DFT results

Within rev-vdW-DF2//r2SCAN+rVV10, the etch step (*O)3Sn(OH) + HCl(g) → (*O)3SnCl + H2O(g) (HCl replacing OH; Sn in place of the reacting Si atom) on α-cristobalite SiO2(101) slab terminated by 4.9 single Si–OH groups per nm² of surface (periodic slab with a lateral area of 1.63 nm²) (remark: r2SCAN+rVV10 missed its lab check on barriers; a higher saddle may lie on the way; the saddle covers only a later part of the step) is found to have a forward barrier from the starting geometry of the path of 0.22 eV, an energy of the transition state with respect to the infinitely separated reactants of -0.86 eV and an overall reaction barrier, taken as the greatest climb from any state to a later one on the energy profile including desorption of 0.59 eV.